Simulation summary

Ru2Y7Se2 (space group Imm2)
functional: DFT (r2SCAN)
ρλ figure of merit along the worst transport axis: 86.8 ×10⁻¹⁶ Ω m²
spin polarization of the current: -29 %

Au2FrAs (space group Cmcm)
functional: r2SCAN+rVV10
hole effective mass along a: 0.39 m₀
hole mass parallel to the c-axis: 0.47 m₀
hole eff. mass (b direction): 12 m₀

Rh6YP4 (space group P-6)
functional: DFT (r2SCAN)
ħω_p: 2.11 eV
Fermi velocity vF (rms): 2.57 ×10⁵ m/s
resistivity–mean free path product (ρλ): 31.3 ×10⁻¹⁶ Ω m²
min. plasma freq.: 1.46 eV
plasma frequency along the direction where it is highest: 3.02 eV
ρλ product along the best axis: 16.4 ×10⁻¹⁶ Ω m²

Sc4Au3Zn (space group R-3m)
functional: DFT (r2SCAN)
σ_abs/V for a small spherical nanoparticle in water at λ = 400–700 nm: 23 μm²/μm³
σ_abs/V for a small spherical nanoparticle in water at λ = 700–1350 nm: 9.8 μm²/μm³

GaRuF6 (space group R-3)
functional: hybrid DFT (HSE06)
calculated minimum direct band gap: 2.84 eV

Rb3CmSb2O6 (space group P-3m1)
functional: DFT (r2SCAN)
me*: 0.91 m₀

In2Ir4EuGe4 (space group I-42m)
functional: r2SCAN shifted to the HSE06 gap
static refractive index n(0): 4.45
electronic contribution to the dielectric constant: 19.8
index of refraction n for 589 nm light: 4.23
birefringence in the long-wavelength limit: 0.196
optical anisotropy Δn (589 nm): 0.376
lowest photon energy with direct absorption coefficient α_dir ≥ 1 μm⁻¹: 0.82 eV

MgZrZn10 (space group Pmmm)
functional: DFT (r2SCAN)
average Bader charge of Mg: 1.56 e
average Bader charge of Zr: 1.43 e
average Bader charge of Zn: -0.30 e